Calculated properties

crystal	symmetry	case	theory	calculated smallest direct gap [eV]
NaGeSb	R3m	-	HSEsol	0.668
gallium aluminum antimonide Ga3AlSb4	P3m1	-	r2SCAN0	1.605
RbHI2	I4/mcm	-	HSE06 hybrid DFT	4.786
Y2H2SeS3	Pm	+1.5% uniaxial strain along [010]	vdW-DF3-opt1	2.164